Computed values

According to PBEsol, perovskite CaZrO3 ((001) film at -1% biaxial strain, space group P21/m) (remark: not checked against measurements) has a wavenumber of the lowest-lying optic mode at the Brillouin-zone centre (20-atom cell, no LO–TO splitting) of 84 cm⁻¹ and a highest optical phonon frequency at q = 0 (20-atom cell, no non-analytical correction) of 770 cm⁻¹.